DFT results

monoclinic potassium tantalum tungsten oxide K₂Ta₂WO₉ (Cm) (temperature: 800) was studied in PET-MAD corrected by r²SCAN, where its thermal expansion anisotropy (α_max − α_min along the cell axes) from 300 K to 800 K in MD with a DFT-corrected potential equals 1.0 ppm/K.